1. Pd2Si (P-62m), Fe2P-type structure, in shear on (01-10) along [0001], other stresses relaxed: DFT-r2SCAN (remark: past the first instability in r2SCAN) relative volume change at 18.4% shear strain 3.2 %, relative volume change at 19.2% shear strain 4.2 %, relative volume change at 21% shear strain 5.4 %
2. Cl_O-doped cubic SrTiO<sub>3</sub> (Pm-3m) at 4.17% O-site occupancy (2.1×10^21 cm^-3), periodic array of neutral dopants, at the undoped r2SCAN lattice, no spin-orbit coupling: DFT-r2SCAN (remark: the same calculation in HSE06 missed its lab check; forms that distort the whole host were lower; the Fermi level is uncertain) Fermi level position with respect to the valence band edge (E<sub>F</sub> − E<sub>v</sub>) 2.604 eV
3. the gas-phase protolysis GeClI3 + HI → GeI4 + HCl: PBE0-D3(BJ)//ωB97X-D3(BJ) ΔH<sub>rxn</sub> at 298 K -14.1 kJ mol⁻¹
4. amorphous In-Zn oxide (In:Zn = 1:2), O atom (neighbours In at 2.14 Å (which has 5 O), In at 2.14 Å (6 O), In at 2.16 Å (6 O); 2.52 Å from the defect) at interstitial H (charge -1; as H on metal; nearest metals Zn at 1.6 Å, In at 2.2 Å, Zn at 2.4 Å, In at 3.1 Å and Zn at 3.1 Å): DFT-r2SCAN (remark: such values missed their lab check; a learned potential made the glass; usually not the lowest form at this charge; the sign means little, as η is near 1) ¹⁷O QCC (C_Q) -6.01 MHz, quadrupolar asymmetry 0.99
5. amorphous oxide with a metal composition of In:Ga:Zn = 3:2:1, O atom (bonded to 1 In, 1 Ga and 1 Zn; 2.57 Å from the defect) at an O vacancy holding one H (charge -1; as H on metal; the missing O was bonded to 1 In and 2 Ga; nearest metals Ga at 1.8 Å, In at 2.4 Å, Ga at 2.8 Å, In at 3.4 Å and Ga at 3.5 Å): DFT-r2SCAN (remark: such values missed their lab check; a learned potential made the glass; it may ionize in a larger cell; metals trap two of the electrons, and in HSE06 such forms are almost never as stable as charge +1) ¹⁷O QCC (C_Q) 6.42 MHz, quadrupolar asymmetry 0.11
6. SiO<sub>2</sub> on (001)-oriented Si<sub>0.5</sub>Ge<sub>0.5</sub> strained to match the silicon lattice, O atom (bonded to 2 Si at 1.63 to 1.64 Å with an angle of 134°; 4.0 Å from the defect's centre; 2.6 Å into the amorphous SiO2 from the interface) at an O vacancy (charge 0; 5.6 Å into the amorphous SiO2 from the interface) in a stack: PBEsol ΔSCF on HSE06 geometries (remark: atoms' shifts narrowly missed their lab check; one small model of the interface; the alloy is an ordered stand-in) oxygen 1s binding energy minus its average over the interior of the amorphous SiO<sub>2</sub> lacking the defect -0.09 eV, initial-state term of the O 1s XPS chemical shift, measured from the mean peak position within the amorphous SiO<sub>2</sub> layer of the model without the defect 0.28 eV, O 1s final-state shift, referenced to the mean peak position in the interior of the pristine amorphous SiO<sub>2</sub> -0.37 eV
7. amorphous In-Zn oxide (In:Zn = 2:1), Zn atom (bonded to 5 O; 3.98 Å from the defect) at an O vacancy (charge +2; the missing O was bonded to 4 In; nearest metals In at 2.3 Å, In at 2.4 Å, In at 2.5 Å, In at 2.8 Å and Zn at 3.4 Å): LAK on r2SCAN geometries (remark: such values missed their lab check; a learned potential made the glass) nuclear quadrupole coupling constant C_Q of ⁶⁷Zn 19.2 MHz
8. amorphous In-Ga oxide (In:Ga = 1:2), O atom (bonded to 3 Ga; 2.76 Å from the defect) at an O vacancy (charge 0; the missing O was bonded to 2 In and 1 Ga; nearest metals Ga at 1.6 Å, In at 1.7 Å, In at 2.7 Å, In at 2.9 Å and Ga at 3.4 Å): DFT-r2SCAN (remark: such values missed their lab check; a learned potential made the glass; the sign means little, as η is near 1) ¹⁷O QCC (C_Q) -4.53 MHz, quadrupolar asymmetry 0.96
9. amorphous oxide with a metal composition of In:Ga:Zn = 2:1:2, Zn atom (bonded to 4 O; 3.94 Å from the defect) at an O vacancy holding one H (charge -1; as H on metal; the missing O was bonded to 1 In, 1 Ga and 1 Zn; nearest metals Ga at 1.5 Å, Zn at 1.9 Å, In at 2.0 Å, Zn at 3.4 Å and Zn at 3.7 Å): HSE06 on r2SCAN geometries (remark: such values missed their lab check; a learned potential made the glass; it may ionize in a larger cell; metals trap two of the electrons, and in HSE06 such forms are almost never as stable as charge +1) nuclear quadrupole coupling constant C_Q of ⁶⁷Zn -25.5 MHz
10. pyridine adsorbed on β-Si3N4(0001) with 6.0 Cl and 6.0 NH per nm², coverage 0.67 per nm², intact: rev-vdW-DF2//r2SCAN+rVV10 (remark: not checked against measurements) adsorption energy (negative if bound) -0.30 eV
11. transition state for diffusion of O into the Mo/Si-terminated tetragonal MoSi2(110) surface, 1.9 O atoms/nm², between its most stable site on the surface and that up to 2.15 Å deep: rev-vdW-DF2 z(O) − z(top atoms of clean surface) -0.12 angstrom, O–Si NN distance 1.74 angstrom, O Bader charge -1.31 e
12. hydroxylated hexagonal La2O3(0001), with 10.0 OH per nm², band of the bend of OH bonded to three La (mixed with the antisymmetric La-O stretch of O bonded to Hf and three La; skeletal bend at La bonded to eight O; the 4th highest in wavenumber of 4 such; one mode per cell) at the reacting site before the step O-H* + O-HfCl3* → (O)2HfCl2* + HCl (earlier: HfCl4 binds at O-H and loses Cl as HCl), 1.2 nm² cell: r2SCAN+rVV10 (remark: not checked against measurements; one of several forms of this termination; less sure, as it couples to atoms that were held) I<sub>IR</sub> per cell (E ⊥ surface) 0.1 km/mol
13. substitutional P on the Si sublattice at the Σ3 (112)[1-10] symmetric tilt boundary in fluorite CoSi<sub>2</sub>, 0.96 solute atoms per nm²: DFT-r2SCAN (remark: not checked against measurements; the solute's site lies off the boundary plane) most-stable-site segregation energy, bulk CoSi<sub>2</sub> same-site reference, negative when bound -0.02 eV
14. AlN (aluminium nitride), nearest-neighbor Ge<sub>Al</sub>–N<sub>i</sub> pair, charge +1, Cs symmetry, local vibrational mode: the only one, mainly a stretch of N-N: DFT-r2SCAN harmonic vibrational frequency 1279 cm^-1, localised-mode wavenumber in the harmonic approximation for ¹⁵N rather than ¹⁴N on the defect's N site 1258 cm^-1, harmonic frequency with ¹⁵N substituted for ¹⁴N at an N site 1.35 Å from the defect N atom 1257 cm^-1
15. the reaction Ir(MeCp)(cod)* → Ir(MeCp)* + cod* on Ir(111) precovered with 5.0 O per nm², 1.61 nm² cell, cod: 1,5-cyclooctadiene: RPBE//rev-vdW-DF2 (remark: the barrier may be too high, as the path starts above the reactants' lowest state; DFT didn't follow the whole path; the reactant is unbound in this method, so this means little) E<sub>TS</sub> − E<sub>IS</sub>, with the adsorbed reactant as initial state 3.03 eV
16. isolated slab with 6 metal-atom layers built from bulk ferroelectric Pca21 ZrO<sub>2</sub> in the (010) orientation, polar axis c, 2×1 cell, bare, doped with 2 Y for Zr and 1 O vacancy per 54 Å² cell, dopants in the second cation layer: one-shot HSE06 on r2SCAN+rVV10 orbitals and geometries (remark: not checked against measurements; the doped film is only metastable; the k-mesh can miss a band edge) ionization energy (IE) on the side nearer the dopant atoms 8.76 eV, ionization potential on the side away from the dopants 8.44 eV, dopant-side electron affinity 3.85 eV, EA (far face) 3.53 eV, theoretical bandgap energy (counting any surface states) 4.91 eV
17. Cl diffusion along the coincidence interface of W(001) with TiN(001), matched at 8:9 surface cells, rotated by 45°, TiN strained by -0.2% and -0.2%: DFT-r2SCAN (remark: this method missed its lab check; an idealized interface) [010] diffusion activation energy, migration plus any defect formation 2.89 eV
18. AlSc (No. 221), free-standing [110] nanowire (d = 1.01 nm), 20 atoms per repeat, as Al10Sc10: DFT-r2SCAN (remark: magnetic here, unlike the bulk, perhaps spuriously) maximum atomic magnetic moment 0.58 μB, minimum local magnetic moment (negative if antiparallel to the largest) -0.02 μB, summed site magnetic moments Σm_i per 20-atom cell 2.34 μB
19. Al<sub>2</sub>O<sub>3</sub> on (0001) Al<sub>0.25</sub>Ga<sub>0.75</sub>N, O vacancy (charge +2; 1.7 Å into the amorphous Al2O3 from the interface at the N face (000-1) of Al0.25Ga0.75N; nearest its centre are O at 1.4 Å, Al at 1.9 Å and Al at 2.1 Å) in a stack: PBEsol on HSE06 geometries (remark: atoms' shifts narrowly missed their lab check; one small model of the interface; the glass has partly ordered; includes a wider rearrangement of the stack) defect-induced initial-state O 1s core-level shift for one atom 1.4 Å from the defect center 1.95 eV, defect-induced initial-state Al 2p core-level shift for one atom 1.9 Å from the defect center 0.78 eV, defect-induced initial-state Al 2p core-level shift for one atom 2.1 Å from the defect center 0.89 eV, defect-induced initial-state O 1s core-level shift for one atom 2.2 Å from the defect center 1.13 eV, defect-induced initial-state Al 2p core-level shift for one atom 2.2 Å from the defect center 1.60 eV, defect-induced initial-state O 1s core-level shift for one atom 2.3 Å from the defect center 1.92 eV
20. α-cristobalite SiO2(101) with 4.9 single silanols per nm², reaction O-Pd(acac)* + HCOOH → O-Pd(O2CH)* + Hacac (co-reactant's ligand exchange; following O-H* + Pd(acac)2 → O-Pd(acac)* + Hacac; the grafted Pd is bonded to one O and one OH of the surface), 1.63 nm² cell: r2SCAN+rVV10 (remark: not checked against measurements; other bonds change too) net energy change from isolated reactants to isolated products 1.08 eV, energy required to desorb the gaseous product 0.69 eV
21. bare cubic TaN(100), distorted, surface Ta atom (bonded to 5 N, and to F of the adsorbate; 0.6 Å below the adsorbate-free surface's top heavy atom; one of 2 alike) beside intact adsorbed BF3, coverage 0.65 per nm²: PBEsol ΔSCF on r2SCAN+rVV10 geometries (remark: its lab check passed, but had no case like this; the thin slab distorts; the surface is metastable, as it has a lower form; the slab is probably too thin, so it may be 0.4 eV off) Ta 4f7/2 chemical shift referenced to the substrate's own Ta 4f7/2 line -0.09 eV
22. reaction Ru(dmbd)(CO)3* → Ru(CO)3* + dmbd* on Al-terminated RuAl(100) precovered with 1.9 CH3CH(CH2)CH3 per nm², 1.61 nm² cell, dmbd: 2,3-dimethylbutadiene: optB88-vdW//rev-vdW-DF2 (remark: the same calculation in rev-vdW-DF2 missed its lab check on clean surfaces' barriers; DFT didn't follow the whole path; the clean surface's value is doubtful) change in apparent activation energy relative to the clean surface, both measured from the gas phase -0.27 eV
23. amorphous InGaZnO<sub>4</sub> quenched at 3 K/ps, O atom (neighbours Zn at 1.89 Å (which has 4 O), Zn at 1.95 Å (5 O), Zn at 2.05 Å (3 O), In at 2.11 Å (4 O); 2.52 Å from the defect) at an O vacancy holding one H (charge +1; as H on metal; the missing O was bonded to 2 In and 2 Zn; nearest metals Zn at 1.9 Å, In at 2.0 Å, Zn at 2.3 Å, In at 2.4 Å and Ga at 3.4 Å): HSE06 on r2SCAN geometries (remark: such values missed their lab check; a learned potential made the glass) ¹⁷O QCC (C_Q) -3.44 MHz, quadrupolar asymmetry 0.72
24. H-covered Si(001)-2×1, band of the bend of H bonded to Ge and Si (the higher in wavenumber of 2 such; one mode per cell) at the reacting site after the step H* + H* → H2(g) (with both atoms from the first of two neighbouring top atoms that aren't dimerised (SiH-H and GeH-H); each site atom also has an outer H), 2.4 nm² cell: r2SCAN+rVV10 (remark: not checked against measurements; the product may have lower forms) I<sub>IR</sub> per cell (E ⊥ surface) 0.1 km/mol
25. amorphous oxide with a metal composition of In:Ga:Zn = 2:3:1, Ga atom (bonded to 5 O at 1.84 to 2.22 Å), defect-free, quenched sample 7: DFT-r2SCAN (remark: such values missed their lab check; a learned potential made the glass) ⁷¹Ga NMR quadrupolar coupling parameter C_Q 29.1 MHz, quadrupolar asymmetry 0.39
26. polar orthorhombic (Pca21) HfO2 with Li on 6.25% of the cation sites and compensating vacancies on 4.69% of the O sites, stress-free, one quasi-random Hf30Li2O61 cell: r2SCAN+rVV10 unit-cell volume per cation site 33.11 Å3, average anion off-centering along the polar direction, relative to the fluorite sites 0.212 angstrom
27. the aqueous cleavage of the Ge-Ge bond of GeH2(GeH3)-GeH3 (a cluster model of germanium) by F⁻, no further explicit waters, etchant at 1 mol/L, direct path with no adduct: PBE0-D3(BJ)/SMD//B3LYP-D4 (remark: this method missed its lab check; rough, as its top isn't a saddle; with so few waters the barrier may be far off; ωB97M-V's barriers for Ge and SiGe are far above those from measured etch rates) overall free-energy barrier ΔG‡ (25 °C, largest climb from the reactants or any earlier minimum) 68.4 kJ mol⁻¹, log10 of the Eyring rate constant per bond (s⁻¹) at 25 °C and 1 M etchant 0.8
28. the first transition state in the aqueous cleavage of the Si-O bond of Si(CH3)2-O in the ring Si(CH3)2O(SiH2O) (a cluster model of a low-k organosilicate) by water, 3 further explicit waters, in pure water, associative path; at this point: Si-O forms: ωB97M-V/SMD//B3LYP-D4 Wiberg bond index (WBI) for the Si-O bond to the departing group 0.63, IAO net charge q(Si) of the central atom 1.68 e, IAO charge q(O) of the leaving atom -1.05 e, Wiberg bond index of the forming Si–O bond 0.09
29. gas-phase ligand exchange between SiH<sub>2</sub>I<sub>2</sub> and SiCl<sub>4</sub> to form SiHClI<sub>2</sub> and SiHCl<sub>3</sub>: PBE0-D3(BJ)//ωB97X-D3(BJ) (remark: not checked against measurements) 298 K activation enthalpy for the singlet channel measured from the separated-reactant asymptote 157.9 kJ mol⁻¹
30. aqueous-phase attack of the HF<sub>2</sub>⁻ ion that cleaves the Si–N bond of SiF<sub>3</sub>-N(SiH<sub>3</sub>)<sub>2</sub> (a cluster representing silicon nitride), 4 further explicit waters, etchant at 1 mol/L, associative path: B3LYP-D4/C-PCM (remark: this method missed its lab check; ωB97M-V's Si-N barriers are far below those from measured etch rates) Gibbs free energy rise ΔG (25 °C, between the two barrier-defining points of ωB97M-V) 31.9 kJ mol⁻¹
31. HfZrO<sub>4</sub> (hafnium zirconate) (No. 7), nearest-neighbor F<sub>O</sub>–La<sub>Zr</sub> pair, polar orthorhombic phase, Hf and Zr in alternate (001) planes, charge +1, spin 1/2, on the O site with 2 Hf and 1 Zr at a mean 2.11 Å, about C1 symmetry, nucleus: Hf with 7 O at 2.01 to 2.33 Å, 2.09 Å from the atom with the most spin: DD-PBE0 on HSE06 geometries (remark: a lower, rearranged state exists) local spin population from Voronoi analysis -0.011 electrons
32. hydrolysis of the Si-H bond of SiH(GeH<sub>3</sub>)<sub>2</sub>-H (a cluster model of SiGe) by water assisted by H<sub>3</sub>PO<sub>4</sub> in aqueous solution, 3 further explicit waters, etchant at 1 mol/L, direct path with no adduct: PBE0-D3(BJ)/SMD//B3LYP-D4 (remark: this method missed its lab check) overall free-energy barrier ΔG‡ (25 °C, largest climb from the reactants or any earlier minimum) 127.2 kJ mol⁻¹, log10 of the Eyring rate constant per bond (s⁻¹) at 25 °C and 1 M etchant -9.5